Calculated properties

Compound; Symmetry; Method; Remark; Formation enthalpy [eV atom⁻¹]; experiment
SmYFe8B2; P6/mmm; PBE; -; -0.21; -
hexagonal Pd6Ge2Si; P-6; PET-OMAD-S (machine-learned potential); -; -0.64; -
hexagonal Ga2SbCl; P-6m2; rev-vdW-DF2; -; -0.26; -
rhombohedral Ti2CN; R-3m; PET-MAD-S 1.6 (machine-learned potential); -; -1.57; -
hexagonal GdFe6Si6; P6/mmm; PBE+U; -; -0.45; -
rhombohedral MgZnSi2O6; R3; PBE; -; -2.38; -
orthorhombic VO2 (vanadium dioxide); Pnma; SCAN; doubtful: it includes the strain energy of another functional's geometry; -2.63; VO2 (P21/c): formation enthalpy -715.5 kJ/mol (298 K)
rhombohedral Bi2InSbSe6; R3m; PBE+D3(BJ); -; -0.39; -
rhombohedral Zn2HfGeO6; R3; PBE; -; -2.07; -
ScPb2AsO6; Imm2; MACE-MPA-0+D3(BJ) (machine-learned potential); doubtful; -2.01; -
orthorhombic TiVSi2; Pmmm; RPBE; doubtful: it includes the strain energy of another functional's geometry; -0.36; -
orthorhombic InB3N4; Pmm2; MACE-MPA-0 (machine-learned potential); doubtful: it includes the strain energy of another functional's geometry; -0.17; -